First-principles data

r2SCAN+rVV10 run on LiInSnTe4 in I-4, tetragonal finished: atomic volume = 34.8 Å^3/atom
r2SCAN+rVV10 run on Ba2SbCl in Pnma, orthorhombic finished: atomic volume = 38.1 Å^3/atom
GGA-PBEsol run on KAuS2 in P4/mbm, tetragonal finished: atomic volume = 24.2 Å^3/atom
r2SCAN meta-GGA run on ThMnCo4 in P6_3mc, hexagonal finished: atomic volume = 14.7 Å^3/atom